First-principles data

Calculations on a (100) slab of AuCs2H5 (space group No. 107) (d_slab = 6.2 Å) with r2SCAN yield a calculated direct band gap of 2.205 eV.
Calculations on a (11-20) slab of Cu2NiCo (space group No. 160) (d_slab = 5.0 Å) with HISS yield a density of states within about 0.2 eV of the Fermi energy of 0.293 states/eV per atom, a spin polarisation of the electronic states near the Fermi level of 20.21 % and a largest atomic spin magnetic moment of 1.972 μB.
Calculations on a Ti dopant on an Y site (TiY) in hexagonal yttrium sesquioxide (space group No. 164) (1/18 substitution) with r2SCAN yield a unit-cell parameter a of 3.640 Å, a unit cell dimension c of 5.856 Å, an average distance from the dopant site to its 7 nearest neighbors of 2.377 Å and a relative change in volume per atom of -0.684 %.
Calculations on a Zn dopant on a Ga site (ZnGa) in Ga4Pd3Ba (space group No. 123) (1/16 substitution) with HSE06 yield a substitution energy of 0.4 eV.